DFT results

formula  symmetry  experimental value  theory  result
Cs2Cu3NiF10  P-1  -  r²SCAN+U  enthalpy of formation -2.3 eV atom⁻¹
CoPd2  No. 12  -  r2SCAN meta-GGA  enthalpy of formation 0.0 eV atom⁻¹
BiAlO3  No. 148  -  r²SCAN+rVV10  m_e* (∥ ab) 0.85 m_0; electron m* (∥ c) 1.8 m_0
Li2PbSiS4  No. 121  -  r2SCAN meta-GGA  electric field gradient V_zz at Si -0.029 ×10²¹ V/m²; η_Q(Si) 0.00; electric field gradient V_zz at S 9.54 ×10²¹ V/m²; η_Q(S) 0.69; magnitude of the S quadrupole coupling constant 16.0 MHz; highest NQR transition frequency for S 8.61 MHz
TlCu2NbS4  No. 40  -  r2SCAN meta-GGA  average atomic basin volume of thallium from Bader analysis 33.0 Å³; average atomic basin volume of copper from Bader analysis 13.5 Å³; average atomic basin volume of niobium from Bader analysis 13.4 Å³; average atomic basin volume of sulfur from Bader analysis 28.4 Å³
Hf3NiRu2GaAl2  No. 38  -  r2SCAN meta-GGA  total DOS at the Fermi energy calculated with SOC 0.54 per eV per atom
Ba3TaNb4O15  No. 127  -  r2SCAN meta-GGA  N_5d(E_F) of Ba in states/(eV·Ba atom) 0.009; N_5d(E_F) of Ta in states/(eV·Ta atom) 0.14; N_4d(E_F) of Nb in states/(eV·Nb atom) 0.38; N_2p(E_F) of O in states/(eV·O atom) 0.012
Rh2O3(III)-type diindium trioxide  -  -  r2SCAN meta-GGA  number of electrons in occupied 5s states per In atom 0.5; occupied In 5s band center relative to the valence band maximum -4.36 eV; number of electrons in occupied 5p states per In atom 0.7; occupied In 5p band center relative to the valence band maximum -2.66 eV; number of electrons in occupied 2p states per O atom 4.9; occupied O 2p band center relative to the valence band maximum -1.74 eV
CuMnGaO4  No. 91  -  r²SCAN+U  minimum manganese–oxygen bond distance d_min 1.96 Å; minimum copper–oxygen bond distance d_min 1.98 Å; minimum gallium–oxygen bond distance d_min 1.98 Å
Mg2Ti2Pt3  No. 160  -  r2SCAN meta-GGA  ε_2 at 0.5 eV excluding the intraband (Drude) term 15; ε_2 at 0.75 eV excluding the intraband (Drude) term 58; ε_2 at 1 eV excluding the intraband (Drude) term 75; ε_2 at 1.25 eV excluding the intraband (Drude) term 44; ε_2 at 1.5 eV excluding the intraband (Drude) term 34; ε_2 at 2 eV excluding the intraband (Drude) term 19
La3Sc2S7  No. 12  -  r2SCAN meta-GGA  DOS(E_F) 0.14 per eV per atom
Ni8SiP2  Immm  -  r2SCAN meta-GGA  enthalpy of formation -0.4 eV atom⁻¹
SnS2 (stannic sulfide)  No. 227  SnS2 (hexagonal, P-3m1): band gap = 2.3 eV  HSE06 hybrid DFT  calculated band gap 2.1 eV
Ca2ScPt7Si3  No. 119  -  r2SCAN meta-GGA  elastic stiffness constant C11 219 GPa; elastic stiffness constant C12 125 GPa; elastic stiffness constant C13 117 GPa; elastic stiffness constant C33 223 GPa; elastic stiffness constant C44 56.4 GPa; elastic stiffness constant C66 75.7 GPa
Ba2PdPt3In4  No. 115  -  r2SCAN meta-GGA  plasma energy 4.17 eV; RMS Fermi velocity 5.41 ×10⁵ m/s; interconnect figure of merit ρλ 16.1 ×10⁻¹⁶ Ω m²; smallest intraband plasma frequency 2.77 eV; largest principal plasma frequency 4.71 eV; ρλ product along the best axis 12.3 ×10⁻¹⁶ Ω m²
SrPd5Ag7  Imm2  -  r2SCAN meta-GGA  electric field gradient V_zz at Sr -0.28 ×10²¹ V/m²; η_Q(Sr) 0.74; magnitude of the Sr quadrupole coupling constant 2.10 MHz; highest NQR transition frequency for Sr 0.334 MHz